LAK ΔSCF on r²SCAN geometries gives a Zn atom (neighbours O at 1.97, 2.00, 2.16 and 2.17 Å; H at 1.76 Å; nearest metal Zn at 2.66 Å; 1.76 Å from the defect) at an O vacancy holding one H (charge -1; as H on metal; the missing O was bonded to 2 In and 2 Zn; nearest metals Zn at 1.9 Å, In at 1.9 Å, Zn at 2.4 Å, In at 2.6 Å and Zn at 3.0 Å) in amorphous InZnO_x (In/Zn = 1/2) (remark: not checked against measurements; a learned potential made the glass; it may ionize in a larger cell; metals trap two of the electrons, and in HSE06 such forms are almost never as stable as charge +1; without the cell's charged background, about 0.2 eV higher per unit of positive charge) an E_B(Zn 2p) − ⟨E_B(Zn 2p, defect-free film)⟩ of -0.10 eV.
HSE06 ΔSCF predicts that a Zn atom (bonded to 3 O at 1.99 to 2.10 Å and 1 Ga at 2.46 Å; 1.8 Å from the defect's centre; 3.9 Å into the amorphous InGaZnO4 from the interface) at an O vacancy (charge 0; 3.9 Å into the amorphous InGaZnO4 from the interface) in a stack of a-Al2O3 on a-InGaZnO4 (remark: atoms' shifts narrowly missed their lab check; one small model of the interface; includes a wider rearrangement of the stack) has a defect-induced shift in the Zn 2p binding energy of the same atom of -0.78 eV.
LAK ΔSCF on r²SCAN geometries gives a Zn atom (with a share of the trapped electrons; neighbours O at 1.94, 1.98 and 1.99 Å; nearest metal In at 2.72 Å; 2.77 Å from the defect) at interstitial H (charge -1; as a hydroxyl; nearest metals Zn at 2.4 Å, Zn at 2.4 Å, Zn at 2.6 Å, Zn at 2.8 Å and In at 2.9 Å) in amorphous In-Zn oxide (In:Zn = 1:5) (remark: not checked against measurements; a learned potential made the glass; it may ionize in a larger cell; metals trap two of the electrons, and in HSE06 such forms are almost never as stable as charge +1; without the cell's charged background, about 0.2 eV higher per unit of positive charge) an E_B(Zn 2p) − ⟨E_B(Zn 2p, defect-free film)⟩ of -0.40 eV.
LAK ΔSCF on r²SCAN geometries predicts that a Zn atom (neighbours O at 1.86, 1.87 and 1.94 Å; nearest metal Zn at 3.03 Å; 2.13 Å from the defect) at an O vacancy (charge +2; the missing O was bonded to 1 In and 3 Zn; nearest metals Zn at 2.1 Å, Zn at 2.1 Å, In at 2.5 Å, Zn at 2.8 Å and In at 3.3 Å) in amorphous In-Zn oxide (In:Zn = 1:3) (remark: not checked against measurements; a learned potential made the glass; without the cell's charged background, about 0.2 eV higher per unit of positive charge) has an E_B(Zn 2p) − ⟨E_B(Zn 2p, defect-free film)⟩ of 0.80 eV.
HSE06 ΔSCF on r²SCAN geometries gives a Zn atom (neighbours O at 2.01, 2.02, 2.04 and 2.07 Å; H at 1.69 Å; nearest metal Ga at 2.76 Å; 1.69 Å from the defect) at interstitial H (charge -1; as H on metal; nearest metals Zn at 1.7 Å, Ga at 1.7 Å, Zn at 2.5 Å, Zn at 2.9 Å and Zn at 3.1 Å) in amorphous In-Ga-Zn oxide (In:Ga:Zn = 1:3:6) (remark: not checked against measurements; a learned potential made the glass; usually not the lowest form at this charge; without the cell's charged background, about 0.2 eV higher per unit of positive charge) an E_B(Zn 2p) − ⟨E_B(Zn 2p, defect-free film)⟩ of -0.31 eV.
PBEsol ΔSCF on r²SCAN geometries gives Li on Zn's site next to a vacancy of Se in zinc-blende ZnSe (space group F-43m) (charge +1, atom: Zn with 3 Se at 2.37 to 2.38 Å, 3.1 Å from the defect) (remark: such values missed their lab check, which had only other elements) a binding-energy shift of the Zn 2p photoemission peak from its position in the defect-free material of 0.87 eV.
HSE06 ΔSCF on r²SCAN geometries gives a Zn atom (neighbours O at 1.99, 1.99, 2.01, 2.02 and 2.32 Å; nearest metal Zn at 3.02 Å; 2.21 Å from the defect) at interstitial H (charge +1; as a hydroxyl; nearest metals Zn at 2.2 Å, Ga at 2.5 Å, Zn at 2.5 Å, Zn at 2.9 Å and Ga at 3.0 Å) in amorphous GaZnO_x (Ga/Zn = 1/2) (remark: not checked against measurements; a learned potential made the glass; without the cell's charged background, about 0.2 eV higher per unit of positive charge) an E_B(Zn 2p) − ⟨E_B(Zn 2p, defect-free film)⟩ of 0.10 eV.
HSE06 ΔSCF on r²SCAN geometries predicts that S on Zn's site in zinc-blende ZnS (space group F-43m) (charge +2, atom: Zn with 3 S at 2.25 to 2.26 Å, 2.9 Å from the defect) (remark: such values missed their lab check, which had only other elements) has a binding-energy shift of the Zn 2p photoemission peak from its position in the defect-free material of 1.38 eV.
LAK ΔSCF on r²SCAN geometries gives a Zn atom (neighbours O at 1.89, 1.98, 1.99 and 2.20 Å; nearest metal Ga at 2.82 Å; 2.29 Å from the defect) at an O vacancy (charge +2; the missing O was bonded to 2 Ga and 1 Zn; nearest metals Ga at 1.7 Å, Ga at 2.0 Å, Zn at 2.3 Å, Ga at 2.6 Å and Ga at 2.7 Å) in amorphous GaZnO_x (Ga/Zn = 1/1) (remark: not checked against measurements; a learned potential made the glass; without the cell's charged background, about 0.2 eV higher per unit of positive charge) an E_B(Zn 2p) − ⟨E_B(Zn 2p, defect-free film)⟩ of 0.99 eV.
HSE06 ΔSCF on r²SCAN geometries predicts that a Zn atom (neighbours O at 1.96, 1.99, 2.12 and 2.43 Å; H at 1.62 Å; nearest metal Ga at 2.78 Å; 1.62 Å from the defect) at an O vacancy with one H 2.1 Å away (charge -1; as H on metal; the missing O was bonded to 1 Ga and 2 Zn; the metals nearest to the vacant site are Zn at 1.4 Å, Ga at 1.6 Å, Zn at 2.8 Å, Zn at 3.4 Å and Zn at 3.6 Å) in amorphous form of InGaZnO4 (remark: not checked against measurements; a learned potential made the glass; metals trap two of the electrons, and in HSE06 such forms are almost never as stable as charge +1; without the cell's charged background, about 0.2 eV higher per unit of positive charge) has an E_B(Zn 2p) − ⟨E_B(Zn 2p, defect-free film)⟩ of -0.46 eV.
r²SCAN ΔSCF gives a Zn atom (with a share of the trapped electrons; neighbours O at 2.02, 2.02 and 2.03 Å; nearest metal Ga at 2.43 Å; 2.66 Å from the defect) at interstitial H (charge -1; as a hydroxyl; nearest metals Ga at 2.3 Å, Ga at 2.4 Å, Ga at 2.6 Å, Zn at 2.7 Å and Ga at 3.1 Å) in amorphous GaZnO_x (Ga/Zn = 5/1) (remark: not checked against measurements; a learned potential made the glass; metals trap two of the electrons; without the cell's charged background, about 0.2 eV higher per unit of positive charge) an E_B(Zn 2p) − ⟨E_B(Zn 2p, defect-free film)⟩ of -0.32 eV.
LAK ΔSCF on r²SCAN geometries predicts that a Zn atom (with a share of the trapped electrons; neighbours O at 1.99, 2.03 and 2.10 Å; nearest metal Ga at 2.46 Å; 1.85 Å from the defect) at an O vacancy with one H 2.2 Å away (charge -1; as H on metal; the missing O was bonded to 2 Ga and 1 Zn; the metals nearest to the vacant site are Ga at 1.2 Å, Zn at 1.9 Å, Ga at 2.4 Å, Ga at 2.7 Å and Zn at 3.1 Å) in amorphous GaZnO_x (Ga/Zn = 2/1) (remark: not checked against measurements; a learned potential made the glass; metals trap two of the electrons; without the cell's charged background, about 0.2 eV higher per unit of positive charge) has an E_B(Zn 2p) − ⟨E_B(Zn 2p, defect-free film)⟩ of 0.01 eV.
PBEsol ΔSCF on r²SCAN geometries predicts that Zn on the Ga site next to an O vacancy (ZnGa–VO) in beta-Ga2O3 (charge +1, on the O site with 3 Ga at 1.84 to 1.94 Å and the Ga site with 4 O at 1.84 to 1.87 Å, atom: Zn with 3 O at 1.84 to 1.86 Å, part of the defect) (remark: such values missed their lab check, which had only other elements) has a Zn 2p binding energy minus that of zinc substituting for gallium in charge state -1 of 1.66 eV.
r²SCAN ΔSCF gives a Zn atom (neighbours O at 1.93, 1.95 and 1.96 Å; H at 1.73 Å; nearest metal Zn at 3.00 Å; 1.73 Å from the defect) at an O vacancy holding one H (charge -1; as H on metal; the missing O was bonded to 2 In and 2 Zn; nearest metals Zn at 2.0 Å, In at 2.0 Å, Zn at 2.2 Å, In at 2.4 Å and Zn at 3.1 Å) in amorphous In-Ga-Zn oxide (In:Ga:Zn = 5:1:6) (remark: not checked against measurements; a learned potential made the glass; it may ionize in a larger cell; metals trap two of the electrons, and in HSE06 such forms are almost never as stable as charge +1; without the cell's charged background, about 0.2 eV higher per unit of positive charge) an E_B(Zn 2p) − ⟨E_B(Zn 2p, defect-free film)⟩ of 0.06 eV.
HSE06 ΔSCF on r²SCAN geometries gives a Zn atom (neighbours O at 1.87, 1.94, 1.98 and 2.01 Å; nearest metal In at 3.05 Å; 2.19 Å from the defect) at an O vacancy (charge +2; the missing O was bonded to 2 In, 1 Ga and 1 Zn; nearest metals Zn at 2.2 Å, Ga at 2.3 Å, In at 2.5 Å, In at 2.5 Å and Ga at 3.2 Å) in amorphous In-Ga-Zn oxide (In:Ga:Zn = 4:1:1) (remark: not checked against measurements; a learned potential made the glass; includes a lasting rearrangement of the glass; without the cell's charged background, about 0.2 eV higher per unit of positive charge) an E_B(Zn 2p) − ⟨E_B(Zn 2p, defect-free film)⟩ of -0.08 eV.
r²SCAN ΔSCF on HSE06 geometries gives a Zn atom (bonded to 4 O at 1.95 to 2.12 Å; 2.0 Å from the defect's centre; 1.5 Å into the amorphous InGaZn4O7 from the interface) at an O vacancy (charge 0; 0.6 Å into the amorphous InGaZn4O7 from the interface) in a stack of amorphous HfO2 on amorphous InGaZn4O7 (remark: atoms' shifts narrowly missed their lab check; one small model of the interface) a Zn 2p binding energy shift relative to the average inside the defect-free amorphous InGaZn4O7 of -0.48 eV.
HSE06 ΔSCF on r²SCAN geometries gives a Zn atom (neighbours O at 1.98, 2.02, 2.05 and 2.36 Å; H at 1.72 Å; nearest metal Zn at 2.93 Å; 1.72 Å from the defect) at two interstitial H from a split H2 (charge 0; as one H on metal and a hydroxyl; the metals nearest to either H are Zn at 1.7 Å, Zn at 1.8 Å, Zn at 2.2 Å, In at 2.6 Å and In at 2.8 Å) in amorphous mixed oxide of indium, gallium and zinc in the atomic proportions 2:1:3 (remark: not checked against measurements; a learned potential made the glass) an E_B(Zn 2p) − ⟨E_B(Zn 2p, defect-free film)⟩ of 0.10 eV.
HSE06 ΔSCF on r²SCAN geometries gives a Zn atom (with a share of the trapped electrons; neighbours O at 1.95, 1.96 and 2.34 Å; nearest metal In at 2.53 Å; 0.93 Å from the defect) at an O vacancy with one H 2.9 Å away (charge -1; as H on metal; the missing O was bonded to 2 In and 2 Ga; the metals nearest to the vacant site are Zn at 0.9 Å, In at 2.2 Å, In at 2.4 Å, Ga at 2.6 Å and Zn at 3.4 Å) in amorphous mixed oxide of indium, gallium and zinc in the atomic proportions 2:3:1 (remark: not checked against measurements; a learned potential made the glass; metals trap two of the electrons, and in HSE06 such forms are almost never as stable as charge +1; without the cell's charged background, about 0.2 eV higher per unit of positive charge) an E_B(Zn 2p) − ⟨E_B(Zn 2p, defect-free film)⟩ of 0.26 eV.